Calculated properties

amorphous SiO2 with 4.1 F per nm², etch step (*O)3SiF + H2O(g) → (*O)2SiF(OH) + *OH (H2O breaking the Si-O back bond), at the Si that starts bonded to F at 1.56, O at 1.61, O at 1.62 and O at 1.64 Å, whose 1.62 Å bond breaks, 1.45 nm² cell by HSE06-D3(BJ)//r2SCAN+rVV10 with a CCSD(T) cluster correction (remark: not checked against measurements; one patch of a glass that a learned potential made; one site of one small amorphous model; the surface is metastable, as it has a lower form) => adsorption energy before reaction (negative if bound) -0.24 eV, reaction energy (from the separated reactants to the product) -0.97 eV